When the (20-1) face of monoclinic Sn2TeSe6 (C2/m, #12) (top layer 3 Se, then Sn2Te, from the bulk band edges) is calculated with r2SCAN+rVV10, the electron affinity is 5.32 eV.
When the (01-12) face of rhombohedral Ba2La2ZnW2O12 (R-3, #148) (top layer O, then La, from the bulk band edges) is calculated with r2SCAN, the electron affinity is 1.69 eV.